1. uncovered (0001) face of cobalt, surface Co atom (bonded to H and 9 Co, and to Si of the adsorbate; 0.1 Å above the adsorbate-free surface's top heavy atom; one of 6 alike) beside intact adsorbed trisilylamine, coverage 1.19 × 10¹⁴ cm⁻²: RPBE ΔSCF on r2SCAN+rVV10 geometries (remark: its lab check passed, but had no case like this; its calibration, in a metal, may not carry over; at best metastable, as a reacted form is lower; about the mean of a spin-split line) EB(Co 2p3/2) (EF = 0, calibrated to one experimental line) 778.33 eV